Calculated properties

| formula | symmetry | theory | maximum spin magnetic moment on a single atom [μB] | measured |
|---|---|---|---|---|
| Tl2ZnFeF7 | Imma, No. 74 | PBE+U | 4.420 | - |
| rhombohedral BiFeO3 | R3c | PBE+U | 4.097 | ordered moment = 3.7 μB (perovskite, for Fe, neutron diffraction) |